DFT results

- ThReN3 (space group R-3c): r2SCAN+rVV10 volume 12.1 Å³ per atom